crystal	space group	system	theory	result	experiment
Au1 Nb8	I4/mmm, No. 139	(101) slab, film thickness 12.7 Å	DFT-HSE06	work function 3.62 eV	-
high-pressure clinoenstatite (magnesium metasilicate)	C2/c, No. 15	Ag_Si, site fraction 1/8	DFT-HSE06	theoretical largest energy gap near the Fermi level 3.911 eV; theoretical energy gap between occupied and unoccupied states 2.162 eV; total magnetic moment per cell 1 μ_B; maximum local spin moment 0.725 μ_B	undoped MgSiO3 (enstatite, Pbca): band gap 8.8 eV (300 K, normal-incidence specular reflectance)